First-principles data

| formula | space group | case | functional | magnetic moment [μB per atom] |
|---|---|---|---|---|
| NiCu5 | - | (010) film, ~11 Å thick, outermost Cu replaced by Fe | WC | 1.01 |
| CoNiB | Ima2 | - | vdW-DF2 | 0.16 |